1. In2Ga5Al (P-1): r2SCAN plasma frequency 8.25 eV, rms Fermi velocity 12.7 ×10⁵ m/s, resistivity times mean free path 9.65 ×10⁻¹⁶ Ω m², lowest plasma frequency 7.56 eV, highest plasma frequency 9.19 eV, resistivity times mean free path along best axis 8.09 ×10⁻¹⁶ Ω m²
2. vanadium iron silicide (VFe3Si4) (R3): r2SCAN plasma frequency 1.29 eV, rms Fermi velocity 1.27 ×10⁵ m/s, resistivity times mean free path 40.8 ×10⁻¹⁶ Ω m², lowest plasma frequency 1.07 eV, highest plasma frequency 1.39 eV, resistivity times mean free path along best axis 35.3 ×10⁻¹⁶ Ω m²
3. La4SiBiN (Cmcm): r2SCAN+rVV10 plasma frequency 2.17 eV, rms Fermi velocity 3.24 ×10⁵ m/s, resistivity times mean free path 36.0 ×10⁻¹⁶ Ω m², lowest plasma frequency 1.58 eV, highest plasma frequency 2.46 eV, resistivity times mean free path along best axis 29.9 ×10⁻¹⁶ Ω m²
4. intermetallic YZr4Co5 (P4/mmm): r2SCAN plasma frequency 3.83 eV, rms Fermi velocity 4.65 ×10⁵ m/s, resistivity times mean free path 16.7 ×10⁻¹⁶ Ω m², lowest plasma frequency 3.25 eV, highest plasma frequency 4.09 eV, resistivity times mean free path along best axis 14.7 ×10⁻¹⁶ Ω m²
5. intermetallic ScCuAu4 (P4/mmm): r2SCAN plasma frequency 5.76 eV, rms Fermi velocity 8.04 ×10⁵ m/s, resistivity times mean free path 12.2 ×10⁻¹⁶ Ω m², lowest plasma frequency 5.64 eV, highest plasma frequency 5.99 eV, resistivity times mean free path along best axis 10.8 ×10⁻¹⁶ Ω m²
6. lanthanum iridium germanide (La5Ir2Ge) (I4/mcm): r2SCAN plasma frequency 2.42 eV, rms Fermi velocity 2.70 ×10⁵ m/s, resistivity times mean free path 24.5 ×10⁻¹⁶ Ω m², lowest plasma frequency 1.84 eV, highest plasma frequency 2.66 eV, resistivity times mean free path along best axis 20.8 ×10⁻¹⁶ Ω m²
7. hafnium iridium silicide (HfIr2Si2) (P4/nmm): r2SCAN plasma frequency 3.94 eV, rms Fermi velocity 4.38 ×10⁵ m/s, resistivity times mean free path 16.1 ×10⁻¹⁶ Ω m², lowest plasma frequency 3.08 eV, highest plasma frequency 4.31 eV, resistivity times mean free path along best axis 14.1 ×10⁻¹⁶ Ω m²
8. intermetallic ZrRhPtGa (I-4m2): r2SCAN plasma frequency 2.45 eV, rms Fermi velocity 5.42 ×10⁵ m/s, resistivity times mean free path 47.1 ×10⁻¹⁶ Ω m², lowest plasma frequency 1.87 eV, highest plasma frequency 3.31 eV, resistivity times mean free path along best axis 28.4 ×10⁻¹⁶ Ω m²
9. Pt5SiSb (P4/mmm): r2SCAN plasma frequency 3.84 eV, rms Fermi velocity 4.60 ×10⁵ m/s, resistivity times mean free path 16.4 ×10⁻¹⁶ Ω m², lowest plasma frequency 3.46 eV, highest plasma frequency 4.51 eV, resistivity times mean free path along best axis 11.6 ×10⁻¹⁶ Ω m²
10. intermetallic La2MgPt3Ga4 (P-4m2): r2SCAN plasma frequency 4.22 eV, rms Fermi velocity 4.97 ×10⁵ m/s, resistivity times mean free path 14.7 ×10⁻¹⁶ Ω m², lowest plasma frequency 2.43 eV, highest plasma frequency 4.88 eV, resistivity times mean free path along best axis 11.2 ×10⁻¹⁶ Ω m²
11. intermetallic AgIn4Ga5 (C2): r2SCAN plasma frequency 6.32 eV, rms Fermi velocity 9.43 ×10⁵ m/s, resistivity times mean free path 12.4 ×10⁻¹⁶ Ω m², lowest plasma frequency 5.73 eV, highest plasma frequency 7.02 eV, resistivity times mean free path along best axis 10.8 ×10⁻¹⁶ Ω m²
12. InGe6Se8 (R-3): r2SCAN+rVV10 plasma frequency 1.36 eV, rms Fermi velocity 2.23 ×10⁵ m/s, resistivity times mean free path 62.2 ×10⁻¹⁶ Ω m², lowest plasma frequency 1.09 eV, highest plasma frequency 1.79 eV, resistivity times mean free path along best axis 39.1 ×10⁻¹⁶ Ω m²
13. intermetallic MoCrNiRh (Pmmm): r2SCAN plasma frequency 5.13 eV, rms Fermi velocity 4.40 ×10⁵ m/s, resistivity times mean free path 9.15 ×10⁻¹⁶ Ω m², lowest plasma frequency 4.63 eV, highest plasma frequency 5.65 eV, resistivity times mean free path along best axis 8.17 ×10⁻¹⁶ Ω m²
14. intermetallic AgGa4Al3 (C2/m): r2SCAN plasma frequency 9.04 eV, rms Fermi velocity 12.8 ×10⁵ m/s, resistivity times mean free path 8.08 ×10⁻¹⁶ Ω m², lowest plasma frequency 8.30 eV, highest plasma frequency 9.69 eV, resistivity times mean free path along best axis 7.06 ×10⁻¹⁶ Ω m²
15. intermetallic Y3Pd3Ga2 (Cmcm): r2SCAN plasma frequency 3.17 eV, rms Fermi velocity 3.27 ×10⁵ m/s, resistivity times mean free path 17.6 ×10⁻¹⁶ Ω m², lowest plasma frequency 2.42 eV, highest plasma frequency 3.51 eV, resistivity times mean free path along best axis 14.7 ×10⁻¹⁶ Ω m²
16. strontium rhodium platinum germanide (Sr2Rh3PtGe4) (P-4m2): r2SCAN plasma frequency 3.76 eV, rms Fermi velocity 3.68 ×10⁵ m/s, resistivity times mean free path 14.5 ×10⁻¹⁶ Ω m², lowest plasma frequency 2.21 eV, highest plasma frequency 4.33 eV, resistivity times mean free path along best axis 11.1 ×10⁻¹⁶ Ω m²
17. Hf6P2N (C2/m): r2SCAN plasma frequency 3.20 eV, rms Fermi velocity 3.96 ×10⁵ m/s, resistivity times mean free path 19.7 ×10⁻¹⁶ Ω m², lowest plasma frequency 2.22 eV, highest plasma frequency 4.02 eV, resistivity times mean free path along best axis 12.5 ×10⁻¹⁶ Ω m²
18. intermetallic Ag5Sn3 (Cmcm): r2SCAN plasma frequency 5.09 eV, rms Fermi velocity 7.37 ×10⁵ m/s, resistivity times mean free path 15.2 ×10⁻¹⁶ Ω m², lowest plasma frequency 4.92 eV, highest plasma frequency 5.30 eV, resistivity times mean free path along best axis 14.5 ×10⁻¹⁶ Ω m²
19. FeTi6N4 (Cmcm): r2SCAN plasma frequency 3.23 eV, rms Fermi velocity 3.24 ×10⁵ m/s, resistivity times mean free path 16.2 ×10⁻¹⁶ Ω m², lowest plasma frequency 2.76 eV, highest plasma frequency 3.53 eV, resistivity times mean free path along best axis 14.0 ×10⁻¹⁶ Ω m²
20. intermetallic Ni7Cu3 (C2/m): r2SCAN plasma frequency 5.73 eV, rms Fermi velocity 4.25 ×10⁵ m/s, resistivity times mean free path 8.25 ×10⁻¹⁶ Ω m², lowest plasma frequency 5.47 eV, highest plasma frequency 6.03 eV, resistivity times mean free path along best axis 7.26 ×10⁻¹⁶ Ω m²
21. intermetallic LaFe6Al6 (Immm): r2SCAN plasma frequency 3.05 eV, rms Fermi velocity 3.36 ×10⁵ m/s, resistivity times mean free path 20.7 ×10⁻¹⁶ Ω m², lowest plasma frequency 2.48 eV, highest plasma frequency 3.93 eV, resistivity times mean free path along best axis 14.0 ×10⁻¹⁶ Ω m²
22. yttrium nitride (Y6N5) (C2/m): r2SCAN plasma frequency 2.95 eV, rms Fermi velocity 5.41 ×10⁵ m/s, resistivity times mean free path 31.3 ×10⁻¹⁶ Ω m², lowest plasma frequency 2.79 eV, highest plasma frequency 3.22 eV, resistivity times mean free path along best axis 26.1 ×10⁻¹⁶ Ω m²
23. rubidium oxide (Rb9O2) (P21/m): r2SCAN+rVV10 plasma frequency 1.41 eV, rms Fermi velocity 3.70 ×10⁵ m/s, resistivity times mean free path 99.7 ×10⁻¹⁶ Ω m², lowest plasma frequency 0.90 eV, highest plasma frequency 1.64 eV, resistivity times mean free path along best axis 77.5 ×10⁻¹⁶ Ω m²
24. intermetallic ZrPdIn (P63/mmc): r2SCAN plasma frequency 4.94 eV, rms Fermi velocity 5.99 ×10⁵ m/s, resistivity times mean free path 12.6 ×10⁻¹⁶ Ω m², lowest plasma frequency 2.89 eV, highest plasma frequency 7.52 eV, resistivity times mean free path along best axis 5.92 ×10⁻¹⁶ Ω m²
25. intermetallic TaNbCo (Fmmm): r2SCAN plasma frequency 3.53 eV, rms Fermi velocity 3.07 ×10⁵ m/s, resistivity times mean free path 13.0 ×10⁻¹⁶ Ω m², lowest plasma frequency 3.39 eV, highest plasma frequency 3.77 eV, resistivity times mean free path along best axis 11.5 ×10⁻¹⁶ Ω m²
26. intermetallic Pd5AgAu6 (Cmmm): r2SCAN plasma frequency 5.71 eV, rms Fermi velocity 7.72 ×10⁵ m/s, resistivity times mean free path 12.7 ×10⁻¹⁶ Ω m², lowest plasma frequency 4.97 eV, highest plasma frequency 6.24 eV, resistivity times mean free path along best axis 10.5 ×10⁻¹⁶ Ω m²
27. intermetallic Ti3AuAl2 (P4/mmm): r2SCAN plasma frequency 3.86 eV, rms Fermi velocity 3.95 ×10⁵ m/s, resistivity times mean free path 14.3 ×10⁻¹⁶ Ω m², lowest plasma frequency 2.35 eV, highest plasma frequency 4.43 eV, resistivity times mean free path along best axis 11.3 ×10⁻¹⁶ Ω m²
28. neodymium silver silicide (NdAg2Si2) (I4/mmm): r2SCAN plasma frequency 4.42 eV, rms Fermi velocity 8.11 ×10⁵ m/s, resistivity times mean free path 21.1 ×10⁻¹⁶ Ω m², lowest plasma frequency 4.11 eV, highest plasma frequency 4.57 eV, resistivity times mean free path along best axis 20.9 ×10⁻¹⁶ Ω m²
29. Pt4Ge3Si (Pm): r2SCAN plasma frequency 4.40 eV, rms Fermi velocity 7.16 ×10⁵ m/s, resistivity times mean free path 19.3 ×10⁻¹⁶ Ω m², lowest plasma frequency 4.04 eV, highest plasma frequency 4.65 eV, resistivity times mean free path along best axis 17.7 ×10⁻¹⁶ Ω m²
30. palladium gold telluride (Pd4AuTe) (Cmmm): r2SCAN plasma frequency 4.84 eV, rms Fermi velocity 5.82 ×10⁵ m/s, resistivity times mean free path 12.8 ×10⁻¹⁶ Ω m², lowest plasma frequency 4.54 eV, highest plasma frequency 5.37 eV, resistivity times mean free path along best axis 10.5 ×10⁻¹⁶ Ω m²
31. ZnGe2As3 (Cc): r2SCAN plasma frequency 2.62 eV, rms Fermi velocity 4.35 ×10⁵ m/s, resistivity times mean free path 33.3 ×10⁻¹⁶ Ω m², lowest plasma frequency 1.74 eV, highest plasma frequency 3.50 eV, resistivity times mean free path along best axis 20.1 ×10⁻¹⁶ Ω m²
32. intermetallic CaIn6Ga2 (C2/m): r2SCAN plasma frequency 5.90 eV, rms Fermi velocity 9.34 ×10⁵ m/s, resistivity times mean free path 14.3 ×10⁻¹⁶ Ω m², lowest plasma frequency 4.50 eV, highest plasma frequency 6.63 eV, resistivity times mean free path along best axis 11.8 ×10⁻¹⁶ Ω m²